r2SCAN+rVV10 predicts that the etch step F2(g) → F (near the surface, with no covalent bond to it) + F (on 1 Mo) (F2 breaking its F-F bond) on α-MoO3 (010), clean surface (1.29 nm² surface cell) (remark: the slab may be too thin) has a F-F distance at the transition state (a bond that the reaction breaks) of 1.71 Å and a lower bound on the transition state's imaginary frequency of 314 cm-1.